According to LAK ΔSCF on r2SCAN geometries, an O atom (neighbours Ga at 1.90 Å (which has 4 O), In at 2.11 Å (5 O), In at 2.13 Å (5 O); 2.66 Å from the defect) at an O vacancy holding one H (charge -1; as H on metal; the missing O was bonded to 1 In, 1 Ga and 1 Zn; nearest metals In at 1.8 Å, Zn at 1.9 Å, Ga at 2.1 Å, In at 2.7 Å and In at 3.5 Å) in amorphous InGaZnO4 (remark: not checked against measurements; a learned potential made the glass; it may ionize in a larger cell; metals trap two of the electrons, and in HSE06 such forms are almost never as stable as charge +1; without the cell's charged background, about 0.2 eV higher per unit of positive charge) has an O 1s XPS binding energy shift vs. the mean over O atoms in the defect-free film of 0.16 eV.
At the PBEsol ΔSCF on r2SCAN+rVV10 geometries level, an O atom (in Cl2HHfO2; bonded to H, O and Hf) of the adsorbed product of the step O-HfCl3* + H2O2 → O-HfCl2(OOH)* + HCl (earlier: HfCl4 binds at O-H and loses Cl as HCl) on α-cristobalite SiO2(101) with 4.9 single silanols per nm² (coverage 0.61 per nm²) (remark: not checked against measurements; the product may have lower forms; less sure, as electrons probably drifted into a level that the hole pulls down) shows an O 1s BE shift (ref. O bound to H and O in H<sub>2</sub>O<sub>2</sub> gas) of -0.03 eV.